Simulation summary

lithium amide (space group P-42_1m) was studied in vdW-DF3-opt2, where its computed smallest direct bandgap minus fundamental bandgap of an isolated layer equals 0.00 eV, its single-layer E_vac − E_VBM (E_vac − EF for a metal) equals 4.87 eV, its vacuum-level shift from one side of a freestanding layer to the other equals 0.00 eV, its computed ΔEg (free-standing 1L − bulk) equals -0.52 eV and its 2D magnetization M2D of a freestanding layer equals 0 μB per nm².